Simulation summary

compound, symmetry, case, functional, remark, result, expt.
α-NaS, -, "chlorine incorporated on the sulfur sublattice (site 2 of 2), 16.7% Cl", PBEsol0, doubtful, net spin moment of the cell 0.333 μB; largest spin moment on one atom 0.168 μB, -
PtAu, "R-3m, No. 166", "neutral platinum monovacancy, 32-atom cell, Au-rich", PET-OMat-S (machine-learned potential), -, defect formation energy 1.17 eV, -
Cs2Se3, Cmc21, "(100) surface, 16.2 Å film", GGA-PBEsol, doubtful: it includes the strain energy of another functional's geometry, surface energy 0.18 J/m², -
hexagonal NbSi₂, -, -, GGA-PBE, doubtful: it includes the strain energy of another functional's geometry, energy of formation -0.56 eV per atom, formation enthalpy -32.1 kcal/mol (298 K)
wurtzite GaN, "P6₃mc, No. 186", -, GGA-PBEsol, -, lattice constant a 3.183 Å; lattice constant c 5.186 Å; density 6.110 g/cm³; mean distance to the nearest neighbour 1.946 Å; shortest distance between two atoms 1.946 Å, "a = 3.189, c = 5.184 Å (α), density 6.108 g/cm³ (hexagonal)"
WMo3N4, P-6m2, "neutral Mo vacancy (site 1 of 2), 32-atom cell, from the pure elements", GGA-PBE, -, defect formation energy 0.82 eV, -
Ag₃Au₅Zn₈, "Pm-3m, No. 221", -, GGA-PBE, doubtful, density of states within about 0.4 eV of the Fermi level 0.233 states/eV per atom, -
In, -, "thin film exposing the (001) face, about 11 Å thick", r²SCAN, "doubtful: the k-mesh, or the interpolation on it, may be too coarse", density of states within about 0.2 eV of the Fermi level 0.469 states/eV per atom, -
LaScTaNbO₈, "C2, No. 5", -, MACE-MPA-0 (machine-learned potential), -, transverse speed of sound in a polycrystal 2.253 km/s; elastic Debye temperature 324.4 K, -
ThCr2Si2-type CeIr₂Si₂, -, -, GGA-PBEsol, doubtful, density of states within about 0.2 eV of the Fermi level 0.969 states/eV per atom, -
6H-ZnS, "P6₃mc, No. 186", -, vdW-DF2, -, calculated widest gap near the Fermi level 2.279 eV; calculated gap between filled and empty levels 2.279 eV, band gap 3.84 eV (6H)
YNi₂B₂C, "I4/mmm, No. 139", "(100) facet, 7.0 Å film", GGA-PBEsol, -, density of states within about 0.2 eV of the Fermi level 0.485 states/eV per atom, -